First-principles data

1. lithium niobium bismuth oxide Li2NbBiO6 (R3), R3 order with 60% unlike pairs: DFT (PBE) (remark: doubtful: it includes the strain energy of another functional's geometry) energy difference ΔE with respect to the R3 arrangement having 70% dissimilar-atom pairs 30.10 meV atom⁻¹